amorphous Al2O3 with 7.2 OH/nm², reaction O-H* + MoF6 → O-MoF5* + HF at a full inhibitor layer of bis(dimethylamino)dimethylsilane (bound by SiMe2(NMe2)2 + H* → SiC4H12N* + C2H7N; 1.8 per nm²), less one molecule per cell,, supercell area of 1.11 nm² | optB88-vdW//r²SCAN+rVV10 (remark: not checked against measurements; one patch of a glass that a learned potential made; the slab has a lower form) | saddle-point energy relative to the isolated reactants -0.61 eV | ΔE‡ (from the adsorbed state) 0.49 eV | shift of the transition-state energy by the inhibitor, inhibited less uninhibited surface, each at its best site 0.32 eV | reaction energy with the products still adsorbed, referenced to the separated reactants -1.73 eV | reaction energy between isolated reactants and isolated products -1.22 eV
gaseous La(NH2)3, name: triamidolanthanum | r²SCAN-D4//ωB97X-D3(BJ) (remark: not checked against measurements) | vertical ionisation energy (VIE) 7.42 eV | AIE 7.22 eV | adiabatic electron affinity (AEA) 0.28 eV | E(neutral) − E(anion) at the anion's equilibrium geometry 0.43 eV
ZrCp(NMe2)3 adsorbed on amorphous InGaZnO4 with 6.9 OH per nm², coverage 0.86 per nm², intact | rev-vdW-DF2//r²SCAN+rVV10 (remark: not checked against measurements; one small patch, and a learned potential made the glass; the surface is metastable, as it has a lower form; at best metastable, as a reacted form is lower in r2SCAN+rVV10) | adsorbate binding energy E_b (more negative = stronger binding) -1.09 eV
dehydrated amorphous SiO2 with strained, exposed Si sites and 1.4 free OH/nm², surface O atom (bonded to Si, and to C of the adsorbate; 0.2 Å below the adsorbate-free surface's top heavy atom) beside reacted butanal (inserted into a surface Si-O bond), adsorbate coverage of 0.69 per nm² | PBEsol ΔSCF on r²SCAN+rVV10 geometries (remark: its lab check passed, but had no case like this; one small patch, and a learned potential made the glass; the surface is metastable, as it has a lower form; other products may be lower) | O 1s binding energy (referenced to the vacuum level of the adsorbate-free surface, calibrated to one measured line) 538.19 eV | ΔE_B(O 1s) relative to the substrate line 0.02 eV
pristine RuAl (110) facet, Cl atom (in Cl3Nb; bonded to Nb; Cl-Nb 2.33 Å) of reacted NbCl5 (split into Cl3Nb (on Al and Ru) and 2 × Cl (on Al and Ru)), adsorbate coverage of 1.00 per nm² | r²SCAN ΔSCF on r²SCAN+rVV10 geometries (remark: its lab check passed, but had no case like this; other products may be lower) | BE(Cl 2p3/2) relative to the Fermi edge with single-line experimental calibration 198.64 eV
gas-phase reaction Sr(guan)2 → Sr(guan) + guan, guan: N,N'-diisopropyl-2-dimethylamidoguanidinato | PBE0-D3(BJ) (remark: not checked against measurements) | bond dissociation enthalpy at 298 K 378.7 kJ mol⁻¹ | entropy of reaction, ΔS_rxn (T = 298 K, P = 1 bar) 218 J/(mol K)
diamond-cubic Ge (Fd-3m), Mn on Ge's site, net spin 4 μB at charge -1 and 5 μB at charge -2 | DD-r²SCAN (remark: such barriers missed their lab check, and real ones can be far lower) | classical electron trapping barrier from configuration-coordinate potential energy curves, defect charge -1 before capture 0.20 eV | Marcus electron-capture barrier, q = -1 0.28 eV | Marcus barrier for hole capture in charge state -2 0.64 eV
reaction PtBr2(CO)(g) → PtBr2(g) + CO(g) | B2GP-PLYP-D3(BJ)//ωB97X-D3(BJ) (remark: not checked against measurements) | D_0 1.87 eV
Mo (molybdenum), diffusion of the Si_Mo-V_Mo complex, path: the lowest for long-range travel | PBEsol (remark: a rival form or path lies close; this method missed its lab check) | activation volume for migration (positive when the barrier increases with pressure) -0.4 Å3 | strain derivative of the migration barrier for biaxial strain in the (110) plane (tensile positive), minimum over orientations -42 meV/% | highest slope of migration energy vs. tensile biaxial strain in the (110) plane among hop orientations 59 meV/% | min. dE_m/dε over orientations (uniaxial stress ∥ [100], tensile ε > 0) -15 meV/% | largest (most positive) strain coefficient of the migration energy among orientations, under uniaxial tension along [100] 12 meV/%
gas-phase dissociation SiMe3(NH2)⁺ → SiMe3 + NH2⁺ | ωB97M-V//ωB97X-D3(BJ) (remark: not checked against measurements) | 0 K dissociation energy 7.06 eV
Ta4GaSe8 (F-43m), at the r2SCAN equilibrium geometry | PBEsol | v_F (Fermi-surface average) 1.59 ×10⁵ m/s
F_O defect in a-In-Ga-Zn-O with a cation ratio of In:Ga:Zn = 2:2:1, charge -1, as a fluoride ion, with two electrons trapped near it, with F bonded to In at 2.21 Å, In at 2.24 Å | r2SCAN (remark: a learned potential made the glass) | harmonic frequency of the defect's highest localized mode with the host clamped 326 1/cm | Bader partial charge on that fluorine -0.81 e
NiSi2 (nickel disilicide) (Fm-3m), Cu incorporated on the Ni sublattice | r2SCAN (remark: not checked against measurements; the real crystal may never be dilute in its defects) | defect formation energy relative to the lowest-energy Cu site at the Ni-rich limit where a native defect becomes spontaneous 1.70 eV | defect formation energy relative to the lowest-energy Cu site at the Si-rich limit where a native defect becomes spontaneous 0.00 eV | relative formation energy of Cu (most stable site = 0) at chemical potentials midway between the two limits 0.57 eV
bare Co(0001) surface, surface Co atom (bonded to 9 Co, and to Mo of the adsorbate; 0.1 Å below the adsorbate-free surface's top heavy atom) beside the adsorbed product of the step MoO2Cl* → MoO2* + Cl* (earlier: MoO2Cl2 dissociates at its bond to Cl), adsorbate coverage of 1.19 per nm² | PBEsol ΔSCF on r²SCAN+rVV10 geometries (remark: its lab check passed, but had no case like this; the product may have lower forms; about the mean of a spin-split line) | ΔE_B(Co 2p3/2) relative to the substrate line 0.09 eV
1T-PtS2 monolayer, free-standing, with adjacent upper-face and lower-face S vacancies at minimum separation and one Pb atom | rev-vdW-DF2 on r²SCAN+rVV10 geometries (remark: the same calculation in r2SCAN+rVV10 missed its lab check; the empty opening is metastable) | binding energy at the most stable site, relative to the free atom (positive = bound) 3.85 eV | energy at the penetration transition state, referenced to the free atom -1.71 eV
cerium-doped Hf0.5Zr0.5O2 in the polar Pca2_1 phase, Ce on 6.25% of cation sites, (001) film, +3% biaxial strain, Hf15Zr15Ce2O64 SQS cell, single domain, axis 1 = long axis, axis 3 ∥ P (fluorite reference) | LDA (remark: not checked against measurements) | piezoelectric charge constant d33,f of a clamped film, perpendicular to the film plane -7.96 pm/V
fluorosilicate glass (SiOF) with 7% F (modelled as Si36F8O68), one H2 molecule, at one cell's bottleneck, in a ring of 8 Si and 8 O atoms, centred 1.83 Å from the nearest atom of the undisturbed glass, closest contact H to F 2.09 Å | r²SCAN+rVV10 (remark: not checked against measurements; the glass is a bond-switching model) | permeation activation energy E_P (maximum along the most favorable pathway through the glass, measured from the free gas) 0.38 eV | energy barrier for diffusion along the easiest path through the glass (highest point minus lowest-energy site) 0.51 eV | ZPE-corrected minus uncorrected permeation barrier 0.10 eV
(212) twin/matrix interface in β-Sn | r2SCAN (remark: r2SCAN puts another bulk phase lower; may depend on the cell's size; the boundary is a wide layer) | radius of the largest sphere that contains no nucleus 2.58 Å
monoclinic hafnium oxide (P21/c), O self-interstitial, charge -1, spin 1/2, about C1 symmetry, nucleus: Hf with 7 O at 2.05 to 2.25 Å, 3.17 Å from the atom with the most spin | HSE06 (remark: this charge is never the stable one; the isotropic part lacks core polarization) | hafnium-177 hyperfine interaction tensor eigenvalue closest to zero -10.1 MHz | intermediate-magnitude principal value of the ¹⁷⁷Hf hyperfine tensor -10.3 MHz | ¹⁷⁷Hf HFC principal value A_ii (greatest in magnitude) -11.3 MHz
gaseous HfCl4(NHMe2), name: tetrachloro(dimethylamine)hafnium | ωB97X-D3(BJ) | net atomic charge of hafnium in the Hirshfeld scheme 0.59 e | lowest net atomic charge on Cl from Hirshfeld population analysis -0.22 e | most positive stockholder (Hirshfeld) charge of any Cl atom -0.20 e | Hirshfeld charge on the dimethylamine ligand 0.23 e
one Pd atom on freestanding single-layer h-BN with an isolated B monovacancy, at the top of the penetration barrier | r²SCAN+rVV10 | distortion energy of the sheet 1.11 eV
reaction CH3N(CH3)CH2CHN(CH3)CH3* + O* → CH3N(CH3)CH2CN(CH3)CH3* + OH* on the Ni(111) surface | harmonic transition-state theory on rev-vdW-DF2 (remark: this method missed its lab check on barriers) | lg(k_f/s⁻¹) at 200 °C, site-normalised, unit coverages 1.3 | lg(k_f/s⁻¹) at 300 °C, site-normalised, unit coverages 3.5 | lg(k_f/s⁻¹) at 400 °C, site-normalised, unit coverages 5.0 | log10 of the site-normalized backward rate constant in s⁻¹ at unit coverages, 300 °C 2.3
monoclinic ZrO2 (P21/c), Cr on Zr's site, net spin 1 μB at charge +1 and 2 μB at charge 0 | r2SCAN (remark: from an extrapolated curve; such values missed their lab check) | Franck–Condon shift d_FC in charge state +1, from the geometry of charge state 0 0.89 eV | Huang–Rhys factor in charge state +1, starting from the geometry of charge state 0 21
silicon (100)-(2×1) surface whose dimers each carry one NH2 and one H, with NH2 always on the same side of the row, etch step (*Si)2(*SiH)Si(NH2) + HF(g) + H2O(g) → (*Si)2(*SiH)SiF + H2O(g) + NH3(g) (HF replacing NH2, with H2O as the proton's relay), in-plane cell area of 1.18 nm² | HSE06-D3(BJ)//r²SCAN+rVV10 (remark: r2SCAN+rVV10 missed its lab check on barriers) | intrinsic activation barrier (referenced to the adsorbed reactants) 0.61 eV | ΔE_TS vs. isolated reactants -0.72 eV | activation energy of the reverse reaction starting from the adsorbed products 0.74 eV | maximum energy increase from any state to any later state along the reaction path, counting desorption 0.72 eV
gas-phase dissociative electron attachment e⁻ + AsH2(SiMe3) → AsH2 + SiMe3⁻ | CCSD(T)//ωB97X-D3(BJ) (remark: not checked against measurements) | thermodynamic threshold (T = 0 K) 2.01 eV
amorphous InGaZnO_x (In/Ga/Zn molar ratio 3/2/1), O atom (bonded to 3 In and 1 Ga; to 2 In and 1 Ga without the defect; 3.58 Å from the defect) at interstitial H (charge -1; as H on metal; nearest metals Ga at 1.8 Å, In at 2.0 Å, Zn at 2.4 Å, In at 2.5 Å and Ga at 2.8 Å) | r2SCAN (remark: not checked against measurements; a learned potential made the glass; usually not the lowest form at this charge; includes a lasting rearrangement of the glass; without the cell's charged background, about 0.2 eV higher per unit of positive charge; with the core hole its sign may differ) | O 1s BE shift (initial state only) vs. mean O BE of the defect-free film -0.06 eV | O 1s binding energy shift in the initial-state approximation, relative to the same atom without the defect -0.25 eV
amorphous MoO3 with 4.1 OH/nm² (model of the native oxide on Mo), reaction MoO2Br2 → MoO2Br* + Br*, supercell area of 1.46 nm² | ωB97M-V//r²SCAN+rVV10 (remark: not checked against measurements; one patch of a glass that a learned potential made) | reaction energy with the products still adsorbed, referenced to the separated reactants -0.39 eV
gas-phase reaction WOF4(AsH3) → WOF4 + AsH3 | a collision-limit estimate on CCSD(T)//PBE0-D3(BJ) (remark: not checked against measurements; at the collision or kT/h limit) | upper-limit estimate of log10(k_∞ / s⁻¹) at T = 400 °C 13.1
NH3 on an otherwise clean Ti(0001) surface, adsorbed without dissociation, 0.84/nm² | r²SCAN+rVV10 (remark: the slab's magnetism is unchecked; the slab's magnetism is probably much exaggerated) | change in surface work function due to the adsorbate -0.70 eV | absolute value of the Hirshfeld magnetic moment on the adsorbate 0.17 Bohr magnetons
the gas-phase dissociative ionization e⁻ + Mo(NtBu)2Me2 → Mo(NtBu)2Me + CH3⁺ + 2 e⁻ | ωB97M-V//ωB97X-D3(BJ) (remark: not checked against measurements) | thermodynamic threshold (T = 0 K) 12.68 eV
pristine MgO (100) facet, Cl atom (bonded to Si, and to Mg of the surface) of intact adsorbed SiMe3Cl, adsorbate coverage of 0.71 per nm² | HSE06 ΔSCF on r²SCAN+rVV10 geometries (remark: its lab check passed, but had no case like this; at best metastable, as a reacted form is lower) | Cl 2p3/2 binding energy (referenced to the vacuum level of the adsorbate-free surface, calibrated to one measured line) 204.83 eV
gaseous LuF, name: lutetium monofluoride | ωB97M-V//ωB97X-D3(BJ) | cation energy change on optimisation from the neutral molecule's geometry -0.04 eV